Computed values

At the PBEsol level, Ta substituting for Nb (site 1 of 3) in WNb3 (Pmmm) (under -0.8% of biaxial strain in the (100) plane ({110} on the underlying cubic axes), 4.17% Ta) shows a density of electronic states g(E) within roughly 0.4 eV on either side of the Fermi level of 0.983 states/eV per atom.